Calculated properties

When Nb₄Hf₂CN₅ (P3m1) is calculated with PET-MAD-S 1.6 (machine-learned potential), the enthalpy of formation is -1.32 eV/atom. We ran r2SCAN meta-GGA on AlScCs₂Te₄ (C2) and found that its enthalpy of formation is -1.23 eV/atom. When Co₆LiP₄ (P6̄m2) is calculated with DFT (PBEsol), the enthalpy of formation is -0.75 eV/atom. We ran LAK on InSc₂N (P6₃/mmc) (remark: doubtful: it includes the strain energy of another functional's geometry) and found that its enthalpy of formation is -1.24 eV/atom. When MoTi3Si4 (Pmm2) is calculated with PET-OMat-S (machine-learned potential), the enthalpy of formation is -0.44 eV/atom. We ran PET-OMAD-S (machine-learned potential) on Zn3HgSSeTe2 (Cm) and found that its enthalpy of formation is -0.43 eV/atom. When In₄Ga₂N₃As₃ (Pmm2) is calculated with r2SCAN meta-GGA, the enthalpy of formation is -0.11 eV/atom. When Mo4ZnInC2 (P-6m2) is calculated with DFT-LDA, the enthalpy of formation is -0.08 eV/atom. When Sn3TeSeI2 (Cm) is calculated with AM05 (remark: doubtful: it includes the strain energy of another functional's geometry), the enthalpy of formation is -0.43 eV/atom. When Sn5GeSi4C2 (Cm) is calculated with DFT (PBEsol), the enthalpy of formation is 0.33 eV/atom. We ran OFR2 on MnP-type ZrTe (Pnma) and found that its enthalpy of formation is -0.99 eV/atom. When HgAsP (R3m) is calculated with r2SCAN meta-GGA, the enthalpy of formation is 0.04 eV/atom. We ran DFT (PBEsol) on Al₃AuSc₂ (Pmm2) and found that its enthalpy of formation is -0.61 eV/atom. When Sn₃Si₄Ge₂C₃ (Cm) is calculated with LAK (remark: doubtful: it includes the strain energy of another functional's geometry), the enthalpy of formation is 0.45 eV/atom. When Ga₄SiGeTe₂ (I4̄) is calculated with PET-OMat-S (machine-learned potential), the enthalpy of formation is -0.17 eV/atom. We ran DFT (PBEsol) on HfSnSi₂O₈ (P2/m) and found that its enthalpy of formation is -2.55 eV/atom. When CdCa₃O₄ (Cmmm) is calculated with DFT-LDA (remark: doubtful: it includes the strain energy of another functional's geometry), the enthalpy of formation is -2.87 eV/atom. We ran r2SCAN meta-GGA on TaNiAl (Imma) and found that its enthalpy of formation is -0.49 eV/atom. When Rb₃CsS₂ (P4̄m2) is calculated with DFT (PBEsol), the enthalpy of formation is -1.04 eV/atom. We ran OFR2 on Sr2CaO3 (P-3m1) and found that its enthalpy of formation is -2.87 eV/atom. We ran DFT (PBEsol) on LaZn₂S₃ (P3̄m1) and found that its enthalpy of formation is -1.01 eV/atom. We ran PET-OMAD-S (machine-learned potential) on AlScMgS₄ (Imma) and found that its enthalpy of formation is -1.51 eV/atom. When YAcNa₂S₄ (P2/m) is calculated with HSE06 hybrid DFT (remark: doubtful: it includes the strain energy of another functional's geometry), the enthalpy of formation is -1.99 eV/atom. We ran HSE06 hybrid DFT on Au₄Ag₄Ge (I4/mmm) and found that its enthalpy of formation is 0.01 eV/atom.